{"formula": "ScGe2InTe5", "sg": "P3m1", "xc": "rVV10", "density of states within about 0.4 eV of the Fermi level [states/eV per atom]": 0.275}
{"formula": "Ti3Nb3Al2C4", "sg": "P3m1", "case": "Sc-on-Ti substitution (site 2 of 3), 16.7% Sc", "xc": "PBEsol", "density of states within about 0.4 eV of the Fermi level [states/eV per atom]": 0.324}
{"formula": "Ir3Al", "sg": "Pm-3m", "xc": "TPSS", "density of states within about 0.4 eV of the Fermi level [states/eV per atom]": 0.914}
{"formula": "Hf2CN", "sg": "C2", "xc": "rev-vdW-DF2", "density of states within about 0.4 eV of the Fermi level [states/eV per atom]": 0.215}
{"formula": "pyrite-type PtBi2", "sg": "Pa-3", "xc": "r2SCAN", "density of states within about 0.4 eV of the Fermi level [states/eV per atom]": 0.328}
{"formula": "PdCd3", "sg": "Pm-3m", "xc": "PBEsol", "density of states within about 0.4 eV of the Fermi level [states/eV per atom]": 0.321}
{"formula": "Ba3SrBiSb", "sg": "Imm2", "xc": "LDA", "density of states within about 0.4 eV of the Fermi level [states/eV per atom]": 0.499, "highest zone-centre vibration of the computed cell [cm⁻¹]": 114.6, "energy of mixing from Ba4BiSb and Sr4BiSb in the I4mm structure [meV/atom]": -5.276}
{"formula": "Ta2WTiSi4", "sg": "Pmm2", "xc": "LDA", "density of states within about 0.4 eV of the Fermi level [states/eV per atom]": 0.497}
{"formula": "VTeSe", "case": "free-standing 2D crystal", "xc": "LDA", "density of states within about 0.4 eV of the Fermi level [states/eV per atom]": 0.723, "spin polarisation near the Fermi level [%]": -8.86, "largest spin moment on one atom [μB]": 0.645}
{"formula": "IrPdGe", "sg": "P4/nmm", "xc": "r2SCAN", "density of states within about 0.4 eV of the Fermi level [states/eV per atom]": 0.643}
{"formula": "TaMo3N4", "sg": "C2/m", "xc": "PBEsol", "density of states within about 0.4 eV of the Fermi level [states/eV per atom]": 0.437}
{"formula": "LiPdGa2", "sg": "Fm-3m", "case": "neutral Li vacancy, 32-atom cell", "xc": "r2SCAN", "density of states within about 0.4 eV of the Fermi level [states/eV per atom]": 0.238}